Simulation summary

1. PtSe6Ta2 (#12): r²SCAN+rVV10 computed single-layer band gap 0.00 eV
2. HfSe2 (P-3m1): DFT-HSE06 computed single-layer band gap 1.31 eV
3. Cl2Pu (#164): DFT-HSE06 computed single-layer band gap 0.48 eV
4. lithium hydroxide (#129): r²SCAN+rVV10 computed single-layer band gap 4.69 eV